First-principles data

We ran r2SCAN on r2SCAN+rVV10 geometries on a C atom (in a molecule with no bond to the surface; bonded to 3 H and C) of intact adsorbed BuSH on SiO2 (amorphous, 4.1 surface OH per nm²) (coverage 0.69 per nm²) (remark: one small patch, and a learned potential made the glass; the surface is metastable, as it has a lower form) and found that its initial-state Bader charge of C (no core hole) is 0.02 e, its Bader charge on C in the core-hole state, including the charge of the hole is -1.10 e and its ΔN_Bader of the adsorbate (core-hole state minus ground state, overestimates charge transfer) is 0.06.
We ran r2SCAN+rVV10 on the band of the N-H stretch of hydrogen-bonded NH bonded to two Si (the higher in wavenumber of 2 such; one mode per cell) at the reacting site after the step N-H* + SiMe3Cl → N-SiMe2Cl* + CH4 on β-Si3N4(0001) with 6.0 NH2 and 6.0 NH per nm² (1.5 nm² cell) (remark: the product may have lower forms) and found that its average interatomic distance in the bonds that stretch is 1.025 Å, its bond-parallel Cartesian force constant k_∥ between the two bonded atoms is 36.6 eV/Å² and its d_HB(H···N) is 2.13 Å.
We ran DFT-r2SCAN on an interstitial carbon atom in β-gallia (charge 0, at a 3-fold site of O, C1 symmetry, atom: the defect's C, with 1 O and 2 Ga as neighbours) and found that its Einstein frequency along the stiffest axis (all other atoms fixed) is 1190 cm⁻¹, its Einstein wavenumber along the intermediate principal axis (all other atoms fixed) is 843 cm⁻¹ and its Einstein wavenumber along the softest principal axis (all other atoms fixed) is 419 cm⁻¹.
When CF2(a) → CF(a) + F(a) on the Ru(0001) facet is calculated with harmonic transition-state theory on optB88-vdW//rev-vdW-DF2 (remark: the same calculation in rev-vdW-DF2 missed its lab check on barriers), the decadic logarithm of the forward rate coefficient in s⁻¹ at 200 °C is 12.1, the decadic logarithm of the forward rate coefficient in s⁻¹ at 300 °C is 12.2, the decadic logarithm of the forward rate coefficient in s⁻¹ at 400 °C is 12.3 and the log10 of the reverse reaction rate per site in s⁻¹ at unit coverages and 300 °C is 0.5.
When a Si vacancy near the interface of SiO2 on Si(001) under 1.5% biaxial tension (7.6 Å into the Si from interface 1, at a site bonded to 4 Si) is calculated with DFT-HSE06 (remark: one site in one model; this method missed its lab check), the vertical trap level E_T − E_V(Si) for charge +1 → 0 is 0.23 eV, the structural relaxation energy after vertical charging, q = +1 to q = 0 is 0.14 eV, the vertical trap level E_T − E_V(Si) for charge 0 → +1 is -0.34 eV, the structural relaxation energy after vertical charging, q = 0 to q = +1 is 0.43 eV and the configuration coordinate displacement ΔQ for the +1/0 transition is 6.1 amu^½ Å.
When an O atom (neighbours Ga at 1.85 Å (which has 4 O), Ga at 1.86 Å (3 O), Zn at 1.98 Å (4 O); 2.42 Å from the defect) at an O vacancy (charge +1; the missing O was bonded to 2 Ga and 2 Zn; nearest metals Ga at 1.6 Å, Zn at 1.9 Å, Zn at 2.4 Å, Ga at 2.4 Å and Zn at 3.5 Å) in InGaZnO4 in the amorphous state is calculated with HSE06 on r2SCAN geometries (remark: not checked against measurements; a learned potential made the glass; this form is never the stable one in HSE06), the isotropic ¹⁷O hyperfine constant a_iso is -41.9 MHz, the oxygen-17 principal hyperfine parameter A of smallest magnitude is -31.0 MHz, the ¹⁷O HFC tensor principal value of intermediate magnitude is -31.6 MHz and the ¹⁷O hyperfine tensor eigenvalue of greatest magnitude is -63.1 MHz.
When electron-impact ion-pair formation from gas-phase SO2H2 giving rearranged HSO2⁺ and H⁻ is calculated with ωB97M-V//ωB97X-D3(BJ) (remark: not checked against measurements), the reaction threshold energy from thermochemistry at 0 K is 9.95 eV.
When the reaction SiHCl3(g) → SiHCl2* + Cl* (dissociative adsorption; SiHCl2 goes to the Ge atom and Cl to the Si atom) at two bonded surface atoms (bare Si and bare Ge) on Si(110) with H termination away from the reaction site (1.25 nm² cell) is calculated with transition-state theory on HSE06-D3(BJ)//r2SCAN+rVV10 with a ωB97M-V cluster correction (remark: r2SCAN+rVV10 missed its lab check on barriers), the log10 of the surface reaction rate constant in s⁻¹, starting from the adsorbed state, at 800 °C is 10.1 and the log10 of the surface reaction rate constant in s⁻¹, starting from the adsorbed state, at 1000 °C is 10.3.